First-principles data

LaTlK2O4 [P2/m] by r2SCAN -> E_form -2.0 eV/atom
NiLa3N [Pnma] by r2SCAN -> E_form -0.7 eV/atom
C12H8CaN2O6 [P21/c] by r²SCAN+rVV10 -> E_form -0.5 eV/atom
InCaAs [P4/nmm] by r²SCAN+rVV10 -> E_form -0.9 eV/atom
Na4Al3Ge3O12Br [P-43n] by r2SCAN -> E_form -2.4 eV/atom
ScMnLi2S4 [P2/m] by r2SCAN -> E_form -1.6 eV/atom
MnLaSrN4 [P21/m] by r2SCAN -> E_form -0.9 eV/atom
Au3GeBi [Imma] by r2SCAN -> E_form 0.1 eV/atom
PaPb2Rb3S6 [C2/m] by r²SCAN+rVV10 -> E_form -1.4 eV/atom
CeKB12 [Fm-3m] by r2SCAN -> E_form -0.4 eV/atom
SrLa2Pt [R-3m] by r2SCAN -> E_form -0.6 eV/atom
V9Ta4 [R-3m] by r2SCAN -> E_form -0.1 eV/atom
TaPuBa2O6 [C2/m] by r²SCAN+U -> E_form -3.4 eV/atom
potassium hexafluorotechnetate(IV) [P-3m1] by r2SCAN -> E_form -2.9 eV/atom
Zn4MgO5 [P3m1] by r2SCAN -> E_form -1.9 eV/atom
Ni9Nb2Mg [P4/mmm] by r2SCAN -> E_form -0.2 eV/atom
IrFeNpU [F-43m] by r2SCAN -> E_form -0.4 eV/atom
AlMoHf2 [P4/mmm] by r2SCAN -> E_form -0.3 eV/atom
PuCoHgO6 [P-31c] by r²SCAN+U -> E_form -1.6 eV/atom
CdHCl [P21/c] by r2SCAN -> E_form -0.7 eV/atom
AuPd9Ti2 [P4/mmm] by r2SCAN -> E_form -0.5 eV/atom
GaIn5 [Cmmm] by r2SCAN -> E_form 0.0 eV/atom
Zn8Cu4Y [I4/mmm] by r2SCAN -> E_form -0.2 eV/atom
Pt4IrSc5 [P4/mmm] by r2SCAN -> E_form -1.3 eV/atom
Pd2SeBr2 [I41/amd] by r²SCAN+rVV10 -> E_form -0.3 eV/atom
NbNa2FrSe4 [I-42m] by r²SCAN+rVV10 -> E_form -1.2 eV/atom
CuNiBa2As2 [P-6m2] by r2SCAN -> E_form -0.9 eV/atom
CuRh2 [C2/m] by r2SCAN -> E_form 0.1 eV/atom
NbV2C2 [R-3m] by r2SCAN -> E_form -0.6 eV/atom
NiMnTe2 [P21/c] by r²SCAN+rVV10 -> E_form -0.3 eV/atom
CaPd3B [P21/m] by r2SCAN -> E_form -0.6 eV/atom
C10H13N3O3 [P-1] by r²SCAN+rVV10 -> E_form -0.2 eV/atom